Relaxed structures from a DFT study of O on C's site at the Si core of the 90° Shockley partial in SiC (F-43m)

They can include metastable forms and reference structures, such as a clean host or a free molecule. Learned potentials proposed many of the starting structures, and made any amorphous part.

The defect in the dipole's cell (C287OSi288, charge +3, net moment 1 μB), relaxed in r2SCAN:
576
Lattice="15.0888 -15.1411 0.0158 16.9147 15.1411 -0.0209 0 0 12.3218" pbc="T T T"
C 8.442 -7.887 0.015
C 13.822 -7.88 0.007
Si 15.608 -7.253 0.006
Si 10.237 -7.249 0.006
C 15.641 -5.361 0.007
C 20.927 -5.381 0.007
Si 22.7 -4.782 0.023
Si 12.087 -4.711 0.008
Si 17.432 -4.734 0.004
C 22.752 -2.899 0.024
C 27.847 -2.912 0.005
C 6.522 -2.812 0.002
C 12.17 -2.809 0.016
C 17.534 -2.845 0.003
Si 14.03 -2.194 0.009
C 2.645 -0.312 0.011
C 14.277 -0.308 0.009
Si 6.043 0.372 0.024
C 16.279 2.214 -0.001
C 27.273 2.158 0.003
C 11.084 2.364 -0.004
Si 18.086 2.843 -0.005
Si 12.845 2.919 0.001
C 18.155 4.733 0.001
C 23.55 4.678 0.027
C 12.872 4.776 0.007
Si 19.952 5.349 0.004
Si 25.352 5.319 0.002
Si 14.639 5.388 0.003
C 9.342 7.252 -0.002
C 14.638 7.261 0.006
C 19.966 7.25 0.001
Si 11.108 7.865 0.02
Si 16.403 7.891 -0.001
Si 21.753 7.874 0.004
C 11.082 9.722 0.047
C 16.364 9.777 -0.006
C 21.729 9.783 -0.006
Si 12.829 10.362 0.004
Si 18.124 10.406 -0.011
Si 10.955 0.527 0.125
Si 23.546 2.75 0.064
Si 24.523 -2.321 0.169
C 25.059 -0.498 0.604
Si 8.863 0.601 1.082
C 26.593 -0.491 1.314
C 13.059 -12.934 1.542
Si 14.817 -12.293 1.546
C 14.742 -10.405 1.546
C 20.038 -10.373 1.533
Si 11.132 -9.81 1.55
Si 16.507 -9.769 1.545
C 11.129 -7.886 1.547
C 16.492 -7.884 1.545
C 21.778 -7.879 1.54
Si 12.93 -7.256 1.548
Si 18.263 -7.25 1.544
C 18.291 -5.37 1.544
C 7.54 -5.314 1.546
Si 20.067 -4.752 1.547
Si 9.355 -4.703 1.519
Si 14.773 -4.73 1.549
C 20.147 -2.87 1.541
C 3.815 -2.827 1.549
C 9.367 -2.677 1.492
Si 5.576 -2.172 1.539
Si 16.698 -2.204 1.542
C 22.17 -0.383 1.489
C 16.929 -0.317 1.529
Si 18.763 0.311 1.499
Si 30.177 0.314 1.504
C 3.27 2.225 1.529
C 13.653 2.231 1.544
C 18.96 2.198 1.529
C 8.467 2.339 1.471
Si 26.271 2.721 1.55
Si 20.798 2.799 1.533
Si 4.986 2.904 1.519
Si 15.44 2.859 1.541
Si 10.229 2.992 1.524
C 15.499 4.742 1.543
C 20.846 4.705 1.542
C 26.246 4.663 1.537
C 10.226 4.818 1.54
Si 6.697 5.413 1.512
Si 12.002 5.404 1.545
Si 17.28 5.37 1.541
C 22.664 7.242 1.548
C 17.29 7.259 1.54
Si 13.753 7.884 1.547
Si 19.068 7.883 1.538
C 13.716 9.756 1.548
C 19.036 9.782 1.533
Si 15.463 10.399 1.535
Si 20.807 10.413 1.528
C 15.374 12.284 1.52
Si 17.109 12.93 1.518
C 16.902 14.822 1.507
Si 7.54 -7.262 1.556
Si 23.548 -7.283 1.552
C 23.542 -5.441 1.56
C 12.96 -5.348 1.551
Si 25.292 -4.831 1.626
C 14.871 -2.833 1.552
Si 21.924 -2.272 1.554
Si 26.966 -2.326 1.553
Si 11.339 -2.143 1.552
C 5.329 -0.281 1.593
C 11.731 -0.28 1.608
Si 3.47 0.343 1.557
Si 13.514 0.346 1.565
Si 22.653 5.314 1.566
C 11.992 7.256 1.557
C 25.263 -2.991 1.715
C 24.386 2.105 1.655
Si 23.92 0.23 1.868
O 9.252 0.017 2.891
C 29.286 -0.334 3.006
Si 21.341 0.266 3.019
Si 27.403 0.265 2.96
Si 7.586 2.966 3.015
C 7.587 4.804 3.045
C 15.721 -12.926 3.084
Si 17.464 -12.283 3.087
C 12.053 -10.421 3.087
C 17.399 -10.403 3.084
Si 13.835 -9.782 3.086
Si 19.149 -9.757 3.08
C 8.44 -7.893 3.096
C 13.822 -7.885 3.086
C 19.134 -7.89 3.083
Si 10.235 -7.252 3.085
Si 15.608 -7.256 3.085
Si 20.896 -7.268 3.082
C 15.642 -5.364 3.086
C 20.903 -5.416 3.086
C 10.251 -5.307 3.076
Si 22.669 -4.841 3.093
Si 6.615 -4.73 3.093
Si 12.083 -4.71 3.091
Si 17.432 -4.736 3.085
C 22.675 -3.018 3.09
C 27.85 -2.899 3.1
C 12.155 -2.802 3.103
C 17.531 -2.848 3.083
C 6.586 -2.727 3.088
Si 8.435 -2.446 3.056
Si 2.857 -2.205 3.083
Si 14.03 -2.19 3.096
Si 19.326 -2.224 3.079
C 2.63 -0.312 3.077
C 14.285 -0.304 3.116
C 19.542 -0.337 3.058
Si 0.822 0.325 3.064
Si 16.11 0.329 3.088
Si 10.969 0.464 3.101
C 16.286 2.214 3.08
C 21.659 2.154 3.096
C 27.248 2.163 3.062
C 5.853 2.322 3.061
C 11.046 2.296 3.064
Si 18.093 2.84 3.074
Si 29.035 2.818 3.057
Si 12.827 2.896 3.079
C 18.159 4.733 3.079
C 23.546 4.675 3.128
C 12.858 4.759 3.085
Si 19.956 5.348 3.082
Si 25.352 5.313 3.085
Si 9.348 5.418 3.077
Si 14.632 5.379 3.083
C 9.34 7.261 3.084
C 14.633 7.254 3.085
C 19.971 7.255 3.079
Si 11.111 7.859 3.103
Si 16.399 7.886 3.08
Si 21.76 7.875 3.084
C 11.092 9.706 3.13
C 16.36 9.773 3.075
C 21.74 9.805 3.074
Si 12.828 10.365 3.094
Si 18.12 10.403 3.071
C 18.026 12.294 3.06
Si 14.466 12.919 3.053
Si 6.034 0.467 3.161
Si 23.535 2.749 3.185
Si 24.356 -2.345 3.267
C 23.843 -0.513 3.732
Si 8.139 0.517 4.237
C 22.304 -0.503 4.405
C 26.737 -0.379 4.545
C 8.46 2.303 4.538
C 13.043 -12.937 4.619
Si 14.809 -12.298 4.623
C 14.737 -10.408 4.627
C 20.038 -10.372 4.624
Si 11.15 -9.788 4.629
Si 16.504 -9.772 4.624
C 11.139 -7.873 4.625
C 16.489 -7.887 4.626
C 21.78 -7.879 4.622
Si 7.538 -7.264 4.64
Si 12.935 -7.251 4.626
Si 18.259 -7.255 4.623
Si 23.548 -7.274 4.639
C 18.286 -5.377 4.626
C 23.544 -5.425 4.646
C 7.538 -5.322 4.634
C 12.965 -5.348 4.625
Si 20.061 -4.766 4.625
Si 9.353 -4.716 4.63
Si 14.776 -4.73 4.627
C 20.133 -2.894 4.622
C 3.801 -2.84 4.62
C 14.877 -2.838 4.629
C 9.364 -2.722 4.615
Si 21.906 -2.328 4.612
Si 26.96 -2.27 4.631
Si 5.55 -2.167 4.643
Si 11.29 -2.15 4.641
Si 16.699 -2.205 4.625
C 5.203 -0.29 4.645
C 16.93 -0.319 4.625
Si 3.431 0.337 4.624
Si 18.743 0.315 4.605
Si 30.153 0.311 4.566
C 3.267 2.226 4.611
C 13.64 2.234 4.625
C 18.948 2.203 4.619
Si 20.777 2.814 4.622
Si 26.342 2.801 4.636
Si 4.986 2.907 4.609
Si 10.214 2.931 4.61
Si 15.436 2.856 4.621
C 15.496 4.74 4.623
C 20.839 4.715 4.627
C 26.281 4.707 4.621
C 10.219 4.78 4.612
Si 22.646 5.326 4.649
Si 6.7 5.409 4.594
Si 11.993 5.388 4.63
Si 17.279 5.366 4.62
C 11.988 7.245 4.64
C 22.66 7.247 4.63
C 17.289 7.256 4.62
Si 13.751 7.876 4.628
Si 19.067 7.879 4.62
C 13.717 9.746 4.627
C 19.033 9.776 4.612
Si 15.462 10.399 4.614
Si 20.802 10.407 4.617
C 15.371 12.288 4.599
Si 17.107 12.931 4.598
C 16.895 14.824 4.577
Si 25.301 -4.82 4.684
C 25.278 -2.971 4.74
C 11.52 -0.255 4.689
Si 13.451 0.36 4.652
C 24.56 2.139 4.74
Si 24.99 0.257 4.953
C 7.861 -0.286 5.933
Si 21.514 0.257 6.049
Si 8.3 -2.148 6.114
C 19.63 -0.34 6.104
C 29.366 -0.338 6.122
Si 27.569 0.263 6.079
Si 6.061 0.368 6.145
C 21.691 2.155 6.138
C 5.887 2.252 6.132
Si 7.595 2.942 6.099
C 7.586 4.788 6.123
C 18.031 12.298 6.142
Si 14.471 12.909 6.141
C 15.718 -12.926 6.164
Si 17.461 -12.281 6.162
C 12.056 -10.413 6.17
C 17.4 -10.399 6.164
Si 13.837 -9.778 6.169
Si 19.15 -9.744 6.158
C 8.442 -7.889 6.178
C 13.822 -7.88 6.168
C 19.141 -7.874 6.163
Si 10.237 -7.253 6.167
Si 15.608 -7.253 6.167
Si 20.908 -7.251 6.163
C 15.641 -5.362 6.169
C 20.927 -5.382 6.168
C 10.264 -5.323 6.157
Si 22.7 -4.782 6.184
Si 6.59 -4.715 6.176
Si 12.087 -4.714 6.164
Si 17.432 -4.735 6.166
C 22.752 -2.9 6.185
C 27.847 -2.913 6.167
C 6.52 -2.813 6.164
C 12.169 -2.811 6.159
C 17.534 -2.845 6.164
Si 2.868 -2.204 6.168
Si 14.027 -2.195 6.165
Si 19.337 -2.221 6.155
C 2.635 -0.312 6.172
C 14.27 -0.31 6.171
Si 0.813 0.325 6.153
Si 16.092 0.328 6.156
C 16.277 2.213 6.162
C 27.272 2.158 6.164
C 11.077 2.355 6.159
Si 23.546 2.749 6.226
Si 18.085 2.843 6.157
Si 29.046 2.829 6.152
Si 12.835 2.914 6.167
C 18.154 4.733 6.162
C 23.55 4.677 6.189
C 12.869 4.772 6.168
Si 19.951 5.349 6.166
Si 25.352 5.318 6.165
Si 9.349 5.403 6.151
Si 14.636 5.386 6.165
C 9.341 7.248 6.159
C 19.965 7.249 6.162
C 14.637 7.26 6.167
Si 11.107 7.862 6.182
Si 16.402 7.89 6.161
Si 21.752 7.874 6.168
C 11.082 9.72 6.209
C 16.363 9.776 6.156
C 21.728 9.782 6.155
Si 12.828 10.361 6.166
Si 18.123 10.406 6.152
Si 24.523 -2.321 6.331
Si 10.91 0.52 6.313
C 25.058 -0.498 6.766
Si 8.811 0.527 7.322
C 26.593 -0.491 7.475
C 9.393 -2.723 7.619
C 8.455 2.328 7.623
C 13.059 -12.933 7.704
Si 14.817 -12.292 7.706
C 14.742 -10.404 7.707
C 20.04 -10.373 7.69
Si 11.131 -9.807 7.712
Si 16.507 -9.768 7.705
C 11.128 -7.883 7.709
C 16.492 -7.884 7.706
C 21.78 -7.884 7.699
Si 12.928 -7.252 7.709
Si 18.262 -7.251 7.705
Si 23.548 -7.285 7.712
Si 7.542 -7.246 7.72
C 18.291 -5.371 7.706
C 23.542 -5.442 7.721
C 7.546 -5.305 7.707
C 12.958 -5.345 7.71
Si 20.067 -4.753 7.708
Si 9.357 -4.667 7.678
Si 14.769 -4.728 7.709
C 20.147 -2.87 7.702
C 3.825 -2.819 7.711
C 14.866 -2.833 7.71
Si 21.924 -2.272 7.715
Si 26.965 -2.327 7.715
Si 5.602 -2.169 7.723
Si 11.326 -2.151 7.696
Si 16.694 -2.204 7.702
C 22.17 -0.383 7.65
C 5.361 -0.273 7.74
C 16.927 -0.318 7.689
Si 3.468 0.35 7.702
Si 13.493 0.34 7.731
Si 18.762 0.311 7.66
Si 30.177 0.314 7.667
C 3.273 2.228 7.686
C 13.645 2.225 7.706
C 18.96 2.198 7.69
Si 26.271 2.722 7.711
Si 20.798 2.8 7.694
Si 4.989 2.907 7.659
Si 15.431 2.856 7.705
Si 10.208 2.967 7.686
C 15.496 4.739 7.705
C 20.847 4.706 7.703
C 26.246 4.664 7.699
C 10.223 4.805 7.701
Si 22.654 5.319 7.728
Si 6.702 5.406 7.667
Si 11.996 5.394 7.707
Si 17.278 5.369 7.702
C 22.666 7.247 7.709
C 11.99 7.25 7.718
C 17.29 7.259 7.701
Si 13.751 7.88 7.708
Si 19.07 7.886 7.701
C 13.715 9.754 7.709
C 19.04 9.785 7.694
Si 15.462 10.398 7.696
Si 20.814 10.419 7.695
C 15.374 12.283 7.682
Si 17.109 12.93 7.68
C 16.901 14.822 7.67
Si 25.292 -4.832 7.787
C 11.728 -0.293 7.762
C 24.387 2.105 7.817
C 25.263 -2.991 7.876
Si 23.92 0.23 8.03
C 9.014 -0.265 9.076
Si 27.403 0.265 9.121
C 15.724 -12.925 9.244
Si 17.466 -12.279 9.244
C 12.053 -10.418 9.249
C 17.401 -10.401 9.244
Si 13.834 -9.78 9.247
Si 19.151 -9.758 9.239
C 13.821 -7.882 9.248
C 19.135 -7.891 9.243
Si 15.607 -7.254 9.246
Si 20.897 -7.271 9.241
Si 10.232 -7.235 9.246
C 15.64 -5.363 9.247
C 20.904 -5.417 9.246
C 10.249 -5.297 9.237
Si 17.43 -4.735 9.246
C 17.528 -2.848 9.243
C 6.64 -2.687 9.247
Si 2.866 -2.205 9.242
Si 19.324 -2.224 9.239
Si 8.565 -2.12 9.193
C 2.645 -0.309 9.235
C 19.542 -0.336 9.218
C 29.285 -0.334 9.167
Si 0.824 0.327 9.223
Si 16.106 0.327 9.248
Si 21.34 0.267 9.18
C 11.011 2.25 9.225
C 16.285 2.213 9.24
C 27.248 2.164 9.223
C 5.846 2.332 9.221
Si 18.091 2.841 9.235
Si 29.035 2.82 9.218
Si 12.799 2.869 9.24
Si 7.595 2.959 9.168
C 12.847 4.742 9.247
C 18.16 4.735 9.239
C 7.585 4.8 9.207
Si 25.352 5.319 9.246
Si 9.348 5.414 9.235
Si 14.624 5.371 9.244
Si 19.958 5.353 9.243
C 14.63 7.249 9.246
C 9.339 7.258 9.245
C 19.976 7.261 9.24
Si 16.398 7.885 9.241
Si 21.768 7.892 9.244
C 16.361 9.772 9.236
C 21.76 9.822 9.234
Si 18.122 10.404 9.232
C 18.03 12.297 9.221
Si 14.466 12.919 9.214
C 8.441 -7.887 9.257
Si 22.669 -4.842 9.253
Si 6.644 -4.662 9.251
Si 12.076 -4.703 9.252
C 22.675 -3.018 9.251
C 27.85 -2.9 9.262
C 12.151 -2.8 9.263
Si 14.02 -2.19 9.256
C 14.286 -0.305 9.275
Si 10.854 0.375 9.262
Si 5.956 0.504 9.312
C 21.659 2.155 9.257
Si 23.535 2.752 9.346
C 23.547 4.678 9.289
Si 11.11 7.857 9.263
C 11.091 9.704 9.291
Si 12.828 10.364 9.255
Si 24.356 -2.345 9.428
C 23.843 -0.513 9.893
Si 8.167 0.536 10.5
C 22.303 -0.502 10.566
C 26.736 -0.379 10.706
Si 30.154 0.312 10.725
C 8.444 2.328 10.726
C 16.9 14.825 10.736
C 13.045 -12.936 10.779
Si 14.811 -12.297 10.783
C 14.738 -10.407 10.787
C 20.04 -10.369 10.787
Si 11.149 -9.783 10.79
Si 16.504 -9.771 10.786
C 11.137 -7.867 10.786
C 16.489 -7.887 10.787
C 21.781 -7.878 10.783
Si 18.26 -7.255 10.784
Si 23.549 -7.273 10.799
Si 7.54 -7.247 10.796
Si 12.934 -7.246 10.788
C 18.286 -5.377 10.786
C 23.544 -5.424 10.806
C 7.545 -5.308 10.793
C 12.963 -5.344 10.789
Si 20.061 -4.766 10.785
Si 25.301 -4.82 10.845
Si 9.353 -4.669 10.785
Si 14.773 -4.729 10.788
C 20.133 -2.894 10.783
C 3.813 -2.831 10.779
C 14.873 -2.837 10.791
C 9.386 -2.725 10.795
Si 21.906 -2.328 10.773
Si 26.96 -2.269 10.791
Si 5.58 -2.175 10.774
Si 11.286 -2.153 10.817
Si 16.696 -2.204 10.785
C 5.228 -0.291 10.814
C 16.931 -0.318 10.784
Si 3.425 0.35 10.784
Si 18.742 0.315 10.765
Si 13.446 0.353 10.806
C 3.268 2.231 10.773
C 13.637 2.229 10.783
C 18.949 2.204 10.778
Si 20.778 2.815 10.782
Si 26.342 2.803 10.796
Si 4.986 2.914 10.783
Si 10.212 2.929 10.762
Si 15.433 2.854 10.779
C 15.495 4.739 10.783
C 20.84 4.717 10.787
C 26.281 4.71 10.781
C 10.218 4.779 10.773
Si 22.648 5.331 10.809
Si 6.702 5.412 10.755
Si 11.992 5.386 10.788
Si 17.279 5.367 10.78
C 11.988 7.244 10.8
C 17.291 7.257 10.78
C 22.664 7.253 10.79
Si 13.751 7.875 10.788
Si 19.07 7.882 10.779
C 13.717 9.746 10.788
C 19.038 9.78 10.772
Si 15.462 10.399 10.775
Si 20.812 10.411 10.771
C 15.372 12.289 10.76
Si 17.109 12.931 10.757
C 25.278 -2.971 10.9
C 11.557 -0.263 10.855
C 24.56 2.14 10.901
Si 24.99 0.258 11.113
C 7.821 -0.282 12.185
Si 21.514 0.258 12.209
Si 27.569 0.264 12.239
C 15.718 -12.925 12.324
Si 17.461 -12.28 12.33
C 12.056 -10.413 12.33
C 17.401 -10.398 12.326
Si 13.837 -9.777 12.329
Si 19.15 -9.743 12.324
C 19.141 -7.874 12.324
Si 20.908 -7.25 12.324
C 10.262 -5.314 12.318
Si 6.592 -4.716 12.325
Si 2.871 -2.205 12.323
Si 19.337 -2.221 12.315
Si 8.301 -2.147 12.264
C 19.63 -0.34 12.265
C 29.367 -0.337 12.282
Si 0.814 0.327 12.311
Si 16.096 0.328 12.316
C 21.691 2.155 12.298
C 5.883 2.254 12.308
Si 29.046 2.829 12.312
Si 7.583 2.963 12.269
C 7.584 4.8 12.294
Si 9.349 5.409 12.31
C 18.033 12.299 12.301
Si 14.471 12.91 12.301
